First-principles data

According to r2SCAN+rVV10 on r2SCAN geometries, one impact of a neutral 50 eV Ar atom on α-quartz SiO2(0001) with 9.7 geminal silanols per nm², after 9.7 exchanges per nm² of OH for Cl (incident along the normal, aimed at a point 0.1 Å from the highest Si atom, on a line that passes 1.31 Å from Cl 1.5 Å above the top and 0.10 Å from Si at the top, slab at 0 K) (remark: not checked against measurements; one trajectory, not a mean) has a total-energy difference, final state (relaxed slab, departed species at rest) minus initial state (undisturbed slab, free projectile) of 9.55 eV.
At the PBEsol ΔSCF on r2SCAN+rVV10 geometries level, a Cl atom (in Cl3Ge; bonded to Ge, and to Zr of the surface; one of 2 alike) of reacted GeCl4 (split into Cl3Ge (on O and Zr) and Cl (on Zr)) on clean monoclinic ZrO2(-111) surface (adsorption density 0.75 nm⁻²) (remark: not checked against measurements; other products may be lower) shows a Cl 2p3/2 BE shift (reference: Cl attached to Ge in GeCl4 vapor) of -1.17 eV.
At the GGA-PBEsol level, Co impurity at the coincidence interface of (111)-oriented Ir and (0001)-oriented Ti (solute coverage 1 atom per 1.02 nm², 16:13 coincidence cell, 13.9° rotation, Ti strained 2.7% and 2.7%) (remark: the same calculation in r2SCAN missed its lab check; an idealized interface, with no sites tried inside the Ti; the interface's composition is only metastable; a lower structure may exist; the conductor would break within itself first) shows a Rice-Wang strengthening energy per solute atom (positive = strengthening, negative = embrittling), solute remaining on the Ti surface of -0.40 eV.
At the GGA-PBEsol level, a hydrogen adatom on gold (111) (remark: not checked against measurements) shows a ΔE_ads from the free atom (negative = exothermic) of -2.315 eV.